orthorhombic IrPd₆Au₂Zn₉ (331) surface [Cmmm, no. 65] by the study of adsorption in HSE06 (starting from r²SCAN's structures) => adsorption energy of H by HSE06 -0.91 eV, adsorption energy of S by HSE06 -1.16 eV, adsorption energy of H less that of S by HSE06 0.25 eV
trigonal ScHf₄Mo₄Sn₃B₁₂ (0001) surface [P3̄m1, no. 164] by the study of adsorption in HSE06 (starting from r²SCAN's structures) => adsorption energy of H by HSE06 0.54 eV, adsorption energy of CO by HSE06 -0.75 eV, adsorption energy of H less that of CO by HSE06 1.29 eV
orthorhombic CuAg₅ (131) surface [Cmmm, no. 65] by the study of adsorption in HSE06 (starting from r²SCAN's structures) => adsorption energy of H by HSE06 0.01 eV, adsorption energy of CO by HSE06 -0.51 eV, adsorption energy of H less that of CO by HSE06 0.52 eV
orthorhombic Sr₂Bi₃O₆ (010) surface [Amm2, no. 38], slab: large by the study of adsorption in HSE06 (starting from r²SCAN's structures) => adsorption energy of H by HSE06 -0.67 eV
rhombohedral Sr₄PbO₆ (112̄0) surface [R3̄c, no. 167], slab: large by the study of adsorption in HSE06 (starting from r²SCAN's structures) => adsorption energy of H by HSE06 -0.87 eV
chalcopyrite silver selenogallate (110) surface [I4̄2d, no. 122], slab: large by the study of adsorption in HSE06 (starting from r²SCAN's structures) => adsorption energy of H by HSE06 0.92 eV
tetragonal Ni₅Sn₁₂ (001) surface [P4/mmm, no. 123] by the study of adsorption in HSE06 (starting from r²SCAN's structures) => adsorption energy of H by HSE06 0.43 eV
Sr5CaSi2O10 [P4cc], (102) surface by the study of adsorption in HSE06 (starting from r²SCAN's structures) (remark: on one of two sides that nearly tie; at this coverage) => adsorption energy of H by HSE06 0.18 eV
Pd3Sn2S2 [R-3m], (0001) surface by the study of adsorption in HSE06 (starting from r²SCAN's structures) => adsorption energy of H by HSE06 0.11 eV, adsorption energy of CO by HSE06 -0.11 eV, adsorption energy of H less that of CO by HSE06 0.22 eV
orthorhombic Ba₂MnO₃ (210) surface [Pnma, no. 62] by the study of adsorption in HSE06 (starting from r²SCAN's structures) => adsorption energy of H by HSE06 0.03 eV
hexagonal Ni₃In₂Sb (0001) surface [P6̄m2, no. 187] by the study of adsorption in HSE06 (starting from r²SCAN's structures) => adsorption energy of H by HSE06 -1.03 eV, adsorption energy of S by HSE06 -1.96 eV, adsorption energy of H less that of S by HSE06 0.93 eV
tetragonal Ni₂CuZn₂Ga (103) surface [P4/mmm, no. 123] by the study of adsorption in HSE06 (starting from r²SCAN's structures) => adsorption energy of H by HSE06 -0.44 eV, adsorption energy of CH3 by HSE06 1.03 eV, adsorption energy of H less that of CH3 by HSE06 -1.47 eV
rhombohedral RuIrF₆ (0001) surface [R3̄, no. 148], slab: large by the study of adsorption in HSE06 (starting from r²SCAN's structures) => adsorption energy of H by HSE06 -0.88 eV
zircon lutetium vanadate (100) surface by the study of adsorption in HSE06 (starting from r²SCAN's structures) => adsorption energy of H by HSE06 -0.28 eV
Ga18Se17 [C2/m], (001) surface, slab: large by the study of adsorption in HSE06 (starting from r²SCAN+rVV10's structures) (remark: at this coverage) => adsorption energy of H by HSE06 0.33 eV
NiB [I41/amd], (112) surface by the study of adsorption in HSE06 (starting from r²SCAN's structures) => adsorption energy of H by HSE06 -0.38 eV, adsorption energy of CO by HSE06 -1.15 eV, adsorption energy of H less that of CO by HSE06 0.77 eV
rhombohedral Ti₅Mo₂Zn₂C₆ (0001) surface [R3̄m, no. 166] by the study of adsorption in HSE06 (starting from r²SCAN's structures) => adsorption energy of H by HSE06 -0.23 eV
trigonal TiV₄MoO₉ (011̄2) surface [P321, no. 150] by the study of adsorption in HSE06 (starting from r²SCAN's structures) (remark: on one of two sides that nearly tie) => adsorption energy of H by HSE06 -0.20 eV
tetragonal W₃Ge (001) surface [P4/nmm, no. 129] by the study of adsorption in HSE06 (starting from r²SCAN's structures) => adsorption energy of H by HSE06 -0.08 eV
tetragonal MoRe₂As₇ (112) surface [I4/mmm, no. 139] by the study of adsorption in HSE06 (starting from r²SCAN+rVV10's structures) => adsorption energy of H by HSE06 -0.37 eV
3R-zirconium(II) chloride (112̄0) surface [R3m, no. 160], slab: large by the study of adsorption in HSE06 (starting from r²SCAN's structures) => adsorption energy of H by HSE06 -0.86 eV
tetragonal TiTaV₂O₉I (001) surface [P4/n, no. 85], slab: large by the study of adsorption in HSE06 (starting from r²SCAN+rVV10's structures) => adsorption energy of H by HSE06 -0.54 eV
TaNb2SnC2 [P63/mmc], (0001) surface by the study of adsorption in HSE06 (starting from r²SCAN's structures) => adsorption energy of H by HSE06 -1.36 eV
orthorhombic Cs₃VSe₄ (001) surface [Pnma, no. 62], slab: large by the study of adsorption in HSE06 (starting from r²SCAN+rVV10's structures) => adsorption energy of H by HSE06 0.01 eV